DFT results

compound  symmetry  system  theory  remark  result
orthorhombic GeSi₅(010)  #31  11.6 Å film, hydrogen-capped  GGA-PBEsol  -  calculated band gap 0.8 eV
MgV2O4  I41/amd  Mn substituting for V, 1 in 8  LDA  not the ground state  density of states within about 0.4 eV of the Fermi level 0.677 states/eV per atom; spin polarisation near the Fermi level 70.36 %; net spin moment of the cell 17.07 μB; largest spin moment on one atom 3.885 μB
monoclinic Th₂NAsO  #10  -  SevenNet-l3i5 (machine-learned potential)  -  shear modulus (Hill average) 50.03 GPa; Young's modulus (Hill average) 132.4 GPa; Poisson's ratio (Hill average) 0.323; longitudinal speed of sound in a polycrystal 4.503 km/s; transverse speed of sound in a polycrystal 2.303 km/s; elastic Debye temperature 282.8 K
trigonal Mn₂GeI₆  #162  isolated sheet, 1 layer  r2SCAN+rVV10  not the ground state  net magnetic moment 1.1 μB per atom
hexagonal SrHOBr(112̄0)  #186  10.4 Å film  r2SCAN+D3(BJ)  -  ionization potential 6.2 eV
TiCu5  F-43m  V substituting for Ti, 1 in 4  r²SCAN  doubtful: the average over energy may be far from the value at the Fermi level itself, and can even change the other way  density of states within about 0.4 eV of the Fermi level 0.591 states/eV per atom
Li2Ba2BiSb  Imma  -  HSE  -  volume 32 Å³ per atom
trigonal RbGeO₆I(112̄0)  #149  5.1 Å film  HSE  -  calculated band gap 3.2 eV
trigonal Mo₂Ti₂S₇Te  #156  neutral antisite Mo on the Ti sublattice (6-fold site), 36-atom cell  LDA  -  density of states within about 0.4 eV of the Fermi level 0.426 states/eV per atom; spin polarisation near the Fermi level 4.12 %; largest spin moment on one atom 0.311 μB
tetragonal cadmium mercury telluride CdHg₄Te₅  #82  substitutional Sb impurity at the Te site (next to 4 Hg), 1 in 15  GGA-PBEsol  -  substitution energy 0.9 eV
BaZnIn4  Cmcm  (110) surface, 13.5 Å film  GGA-PBEsol  -  surface energy 0.6 J/m²
tetragonal magnesium indium tin arsenide MgIn₂SnAs₄  #121  substitutional Ge impurity at the In site, 1 in 10  MACE-MPA-0 (machine-learned potential)  -  substitution energy 0.8 eV